BaCa3Te4 [Cmmm] was studied in mBJ (remark: doubtful), where its electron effective mass m* equals 0.43 m_e.